crystal & system & functional & remark & surface work function prior to functionalisation [eV] \\
\hline
clean Cu(111) & ordered monolayer of the thiol C6H6S (R-SH → RS* + ½ H2, R = phenyl), 5.21 molecules per nm², 2 per cell & rev-vdW-DF2 & not checked against measurements & 5.08 \\